formula, case, method, remark, reaction barrier referenced to the separately adsorbed reactants [eV]
CH3C(O)CHC(CH2)O* + O* → CH2C(O)CHC(CH2)O* + OH* step on the (100) surface of Rh, -, optB88-vdW//rev-vdW-DF2, "the same calculation in rev-vdW-DF2 missed its lab check; a lower path, on which other bonds change too, may exist", 0.86
the reaction Ir(C2H4)2(acac)* + O* → Ir(C2H4)2* + CH3C(O)2CHC(CH3)O* on Ir(211) precovered with 7.7 O per nm², "1.82 nm² cell, acac: acetylacetonate", r2SCAN+rVV10//rev-vdW-DF2, "the same calculation in rev-vdW-DF2 missed its lab check on clean surfaces' barriers; the barrier may be too high, as the path starts above the reactants' lowest state; the path may rise further; only an estimate, as no saddle converged", 2.31